Simulation summary

compound; case; theory; remark; result
pristine ruthenium (0001) substrate; "C atom (in C4H11OSi; bonded to 3 H and C) of reacted SiMe3(OEt) (split into C4H11OSi (on Ru) and CH3 (on Ru)), θ = 0.99 nm⁻²"; r2SCAN+rVV10; other products may be lower; "bond length C-H 1.09 Å; bond length C-C 1.51 Å; height above the adsorbate-free surface's top heavy atom 4.1 Å"
(101) face of alpha-cristobalite SiO₂ carrying 4.9 hydroxyls per square nanometre as single silanols; "C atom (in C13H17HfO; bonded to H, 2 C and Hf; one of 8 alike) of the adsorbed product of the step O-H* + Hf(MeCp)2Me(OMe) → O-Hf(MeCp)2(OMe)* + CH4, θ = 0.61 nm⁻²"; r2SCAN+rVV10; the product may have lower forms; "bond length C-H 1.08 Å; bond length C-C 1.42 Å; bond length C-Hf 2.53 Å; height above the adsorbate-free surface's top heavy atom 3.5 Å"